Compound; Symmetry; System; Theory; Remark; Energy of substitution [eV]
hR24-WB₃; -; Al at the B position, on 1 of 24 sublattice sites; GGA-PBEsol; -; 3.82
CaGe2O5; P-1; Ba substituting for Ca, 1 in 4; r²SCAN; -; 1.21
D022 TaPd₃; I4/mmm, #139; Y at the Pd position (site 2 of 2), on 1 of 27 sublattice sites; GGA-PBEsol; -; 1.90
In₂AlPSb₂; Cm, #8; Si at the Al position (next to 2 P and 2 Sb), on 1 of 6 sublattice sites; r²SCAN; -; 1.80
Cd2HgZnTe4; R3m; Li substituting for Hg, 1 in 4; r²SCAN+D3(BJ); -; -0.94
SrInB₂O₆; R3̄, #148; Si at the B position, on 1 of 8 sublattice sites; r²SCAN+SOC; doubtful: it includes the strain energy of another functional's geometry; -1.78
ScOCl; -; Br at the Cl position in a sheet, on 1 of 8 sublattice sites; GGA-PBEsol; -; 0.41
Zr₃Ti₃NbN₇; Cm, #8; O at the N position (site 1 of 7), on 1 of 21 sublattice sites; GGA-PBEsol; -; -1.67
RhGeTe; Pbca, #61; P at the Te position, on 1 of 8 sublattice sites; r²SCAN+D3(BJ)-ATM+SOC; doubtful; 1.00
NiB; C2/c; Ga substituting for B, 1 in 16; r²SCAN+SOC; doubtful: it includes the strain energy of another functional's geometry; 1.90
Zr₃SSe₄Te; P3m1, #156; P at the S position, on 1 of 4 sublattice sites; HSE06+D3(BJ); -; 2.22
CaPt₇Bi₂P₂; I4/mmm, #139; Cu at the Pt position (12-fold site), on 1 of 14 sublattice sites; r²SCAN; -; 0.92
LaGa₆; P4/nbm, #125; In at the Ga position (5-fold site), on 1 of 24 sublattice sites; HSE; doubtful: it includes the strain energy of another functional's geometry; 0.28
Ti5Al2C3; R-3m; Mg substituting for Al, 1 in 8; PET-OMat-S (machine-learned potential); -; 1.11
Pb₈SSe₆Te; Cmmm, #65; P at the Se position (site 2 of 2), on 1 of 12 sublattice sites; GGA-PBEsol; -; 1.71
TiNbCo₆; Fm3̄m, #225; Hf at the Ti position, on 1 of 4 sublattice sites; AM05; doubtful: it includes the strain energy of another functional's geometry; 0.10
Cd₄Zn₃S₄Se₃; R3m, #160; N at the S position (site 3 of 4), on 1 of 12 sublattice sites; r²SCAN; -; 3.74
TaPd₂; Immm, #71; W at the Pd position, on 1 of 18 sublattice sites; OFR2; doubtful: it includes the strain energy of another functional's geometry; 2.25
La₄CuZn; P4/mmm, #123; Cd at the Cu position, on 1 of 4 sublattice sites; r²SCAN; -; -0.33
ScRhGa₅; P4/mmm, #123; Au at the Rh position, on 1 of 4 sublattice sites; GGA-PBEsol; -; 1.64
CaRuPtSi₂; I4̄m2, #119; Al at the Si position, on 1 of 10 sublattice sites; rMS-RPBEl; doubtful: it includes the strain energy of another functional's geometry; 0.44
Hf3Zn3N; Fd-3m; S substituting for N, 1 in 4; N12; doubtful: it includes the strain energy of another functional's geometry; 1.22
SrBiNO₅; P1, #1; As at the Bi position, on 1 of 4 sublattice sites; PBEsol+D3(BJ); doubtful: it includes the strain energy of another functional's geometry; 0.44
LaRhGa; P4/nmm; Ge substituting for Ga, 1 in 8; r²SCAN; -; -0.33
anatase TiO₂; -; Pt at the Ti position, on 1 of 10 sublattice sites; r²SCAN; -; 9.23
Sc₃SbSe₂; C2/c, #15; S at the Se position (site 1 of 2), on 1 of 12 sublattice sites; r²SCAN+SOC; doubtful: it includes the strain energy of another functional's geometry; -0.57
CaY₂ZrO₆; R3, #146; Ba at the Y position (site 2 of 2), on 1 of 8 sublattice sites; r²SCAN+D3(BJ); -; 5.16
Ca₂BiSbO₆; R3, #146; Sn at the Bi position, on 1 of 4 sublattice sites; PET-OMat-S (machine-learned potential); -; -0.06
CuNiP; F4̄3m, #216; Co at the Ni position, on 1 of 8 sublattice sites; r²SCAN; -; 0.32
Nb6MoRu; I4/mmm; Ir substituting for Ru, 1 in 4; HSE; -; -0.62
TaW₃S₄Se₄; Cm, #8; As at the Se position (site 4 of 4), on 1 of 8 sublattice sites; r²SCAN+D3(BJ); -; 1.82
Mn₂Sn₃O₈; C2/m, #12; P at the O position (next to 3 Sn), on 1 of 16 sublattice sites; HSE; doubtful: it includes the strain energy of another functional's geometry; 5.02